1. diamond (C), doped with 10^18.82 cm⁻³ B, grown at 1100 °C with 10^−1 bar of hydrogen, annealed at 700 °C: our DFT code (r2SCAN) (remark: hydrogen from H2 or its compound with the anion, whichever gives it the lower chemical potential; an upper limit) log10 of the compensating charge concentration in cm⁻³ 12
2. WS2, doped with 10^20.6 cm⁻³ Ta, grown at 950 °C with anion share 0.3: our DFT code (r2SCAN) (remark: an upper limit) log10 of the compensating charge concentration in cm⁻³ 12
3. 4H-SiC crystal grown at 1425 °C (anion share 0.8) with Al incorporated at 10^17 cm⁻³: VASP (PBEsol with hybrid band edges) (remark: an upper limit) log10 of the compensating charge concentration in cm⁻³ 12
4. 850 °C-grown Ge with 10^19.9/cm³ Ga doping: VASP (PBEsol) (remark: an upper limit) log10 of the compensating charge concentration in cm⁻³ 12
5. SnS co-doped with 10^16.5 cm⁻³ Na and 10^19.4 cm⁻³ Pb and grown at 350 °C with an anion share of 1: VASP (PBEsol with hybrid band edges) (remark: an upper limit) log10 of the compensating charge concentration in cm⁻³ 12
6. zinc-doped GaAs with a dopant concentration of 10^18 cm⁻³, annealed at 350 °C after growth at 1000 °C, an anion share of 0 and a hydrogen partial pressure of 10^−3.5 bar: our DFT code (r2SCAN) (remark: an upper limit) log10 of the compensating charge concentration in cm⁻³ 12
7. Cu$_2$O grown at 630 °C (anion share 0.5) with Li at a doping level of 10^19 cm⁻³: VASP (PBEsol with hybrid band edges) log10 of the compensating charge concentration in cm⁻³ 17.96
8. GaAs with 40% GaP, doped with 10^16.87 cm⁻³ Be, grown at 770 °C with anion share 0.5: our DFT code (r2SCAN) (remark: an upper limit) log10 of the compensating charge concentration in cm⁻³ 12